According to r²SCAN+rVV10, tetragonal LiPdAg₃ (I4mm) has a ΔHf of -0.12 eV atom⁻¹.